Simulation summary

optB88-vdW//rev-vdW-DF2 run on the reaction Ru(cyclo[C(C(CH3)2)CHCHC(CH3)CHCH])(tmm)* → Ru(tmm)* + cyclo[C(C(CH3)2)CHCHC(CH3)CHCH]* on Ru(0001), tmm: trimethylenemethane (remark: the same calculation in rev-vdW-DF2 missed its lab check) finished: Ea from the adsorbed reactant = 0.80 eV
r2SCAN+rVV10 run on amorphous SiO2 with 4.1 OH per nm², Cl atom (bonded to Al; accepting an H bond from O) of intact adsorbed AlMe2Cl, coverage 0.69 per nm² (remark: one small patch, and a learned potential made the glass; the surface is metastable, as it has a lower form) finished: bond distance R(Cl–Al) = 2.23 Å, H···A distance as acceptor A in O–H···A = 2.20 Å, height h above the top non-H atom of the adsorbate-free slab = 1.6 Å
r2SCAN+rVV10 run on 2×1-reconstructed (100) face of germanium with one hydrogen atom chemisorbed on every dimer atom, band of the scissor of CH2 bonded to C and N (mixed with the antisymmetric deformation of CH3 bonded to C; 3 modes per cell) at the reacting site after the step Ge-H* + Hf(NEtMe)4 → Ge-Hf(NEtMe)3* + HNEtMe, 1.3 nm² surface cell (remark: not checked against measurements; this method's intensities are noisy on Si and Ge, and weak ones by twofold or more; the product may have lower forms) finished: per-cell infrared absorption intensity for light polarized normal to the surface = 0.5 km/mol
ωB97M-V//ωB97X-D3(BJ) run on gas-phase ion-pair formation e⁻ + SeMe(vinyl) → Se(vinyl)⁻ + CH3⁺ + e⁻ (remark: not checked against measurements) finished: thermochemical threshold at 0 K = 10.30 eV
r2SCAN+rVV10 on rescaled rev-vdW-DF2 geometries run on Ga_Ir in the first atomic plane of stepped Ir(211) (remark: the same calculation in rev-vdW-DF2 missed its lab check on pure metals) finished: substitutional impurity formation energy (μ_Ga set by gaseous GaH3 minus 3/2 H2, μ_Ir by bulk solid Ir) = -3.56 eV, segregation energy ΔE_seg referenced to a like site 4.6 Å beneath the surface (negative values favour this site) = -1.68 eV
DFT (r2SCAN) run on Al (Fm-3m, No. 225), unsupported (111) film with a thickness of 3.91 nm, made, 17 monolayers, 300 K, transport along [1-21] (remark: not checked against measurements) finished: ballistic Landauer conductance per width = 59.5 G₀/nm, Sharvin conductance per unit cross section GSh/A = 1.18 ×10¹⁵ S/m², ballistic conductance per unit area normalised by its bulk value = 0.827, conductivity relative to bulk at the same constant relaxation time = 0.691
ωB97X-D3(BJ) run on gaseous AlH2(NEt2), name: (diethylamido)dihydridoaluminium finished: distance between the central Al atom and a coordinating H atom = 1.585 Å, interatomic distance d(Al-N) = 1.770 Å, hydrogen–aluminum–hydrogen angle = 124 degrees, H-Al-N bond angle = 118 degrees
PBE0-D3(BJ)//ωB97X-D3(BJ) run on gas-phase dissociative ionization e⁻ + BH(NMe3) → BH + NMe3⁺ + 2 e⁻ (remark: not checked against measurements; a ground state's spin is unsure) finished: thermochemical threshold at 0 K = 8.76 eV
r2SCAN with HSE06 band edges run on tetragonal BaTiO3, Nb substituting for Ti (NbTi), each chemical potential set to the energy per atom of the pure element (remark: the perfect host is probably unstable at 0 K; not checked against measurements) finished: E_form (EF at midgap) = -0.19 eV, thermodynamically stable charge state at EF = E_VBM + Eg/2 = 1 e
r2SCAN+rVV10 run on Ta4 cluster on Cu(100), lowest in energy among the heaped or upright isomers finished: d_min(Ta-Ta) in the cluster = 2.58 Å, minimum distance to surface Cu atoms = 2.49 Å, Σq_Bader over the cluster atoms = 1.46 e, net Hirshfeld spin moment of the cluster = 0.4 Bohr magnetons, cluster–substrate binding energy excluding the relaxation of the detached cluster (positive = bound) = 9.00 eV
DFT (r2SCAN) run on Ga2O3 (C2/m, No. 12), β-Ga2O3 type, a > c > b, monoclinic angle 104°, pure shear stress on the (100) plane in the [011] direction (remark: on a coarse k-mesh that may miss the band edges) finished: bandgap at the r2SCAN peak stress = 2.12 eV
DFT-PBEsol run on Ir_Al at the Σ3 (112)[1-10] STGB in CsCl-type IrAl, antisite coverage of 1 atom per 0.88 nm² (remark: not checked against measurements) finished: ΔE_seg for the lowest-energy segregation site, bulk IrAl substitutional reference (negative = attractive) = -1.49 eV
DFT (r2SCAN) run on hydrogen interstitial in melt-quenched amorphous InGaZnO4 (3 K/ps), total charge -1, hydroxyl O with neighbours Ga (1.86 Å) and Zn (1.95 Å), 1.67 Å between H and the next O (remark: a learned potential made the glass; this method's wavenumbers just missed their lab check) finished: calculated harmonic O-H stretch frequency = 3107 1/cm, bond length d(O-H) = 0.993 Å, Bader net charge on hydrogen = 0.62 e
HSE06 + Boltzmann transport with a constant mean free path run on SnTa3S6 (P63/mcm, No. 193), crystal structure from r2SCAN (remark: the same calculation in r2SCAN missed its lab check; so anisotropic that a polycrystal's value can lie far from the mean) finished: apparent carrier density 1/(e·abs(⟨RH⟩)) at 295 K = 0.510 ×10²² cm⁻³, Hall mobility at 295 K divided by the mean free path in nm = 3.22 cm²/(V s)
rev-vdW-DF2 run on adsorbed H atom on C-precovered Mo(110), C precoverage 11.6 × 10¹⁴ cm⁻², supercell area of 1.12 nm² (remark: the surface itself rearranges; the layer has a lower arrangement that the search missed; the search may have missed a lower arrangement of the layer; may include a further rebuilding of the surface) finished: shortest interfacial H–Mo bond, adsorbate H to surface Mo = 1.87 Å
DFT (LDA) run on Al0.83Sc0.17N (wurtzite), In content 8.33% of cation sites, cell and ions relaxed to zero stress, single Al36Sc8In4N48 SQS cell (remark: not checked against measurements) finished: a-axis lattice parameter = 3.192 Å, cell length c = 5.028 Å